Calculated properties

Q: What does r²SCAN give for the Mo-H pair (Mo on Cu's site and interstitial H) in Cu (Fm-3m) (108-site supercell, 1.80 Å apart, sharing 3 host neighbours, H beside 3 Cu) (remark: not checked against measurements)?
A: The binding energy Eb (positive values indicate an attractive interaction) is 0.049 eV.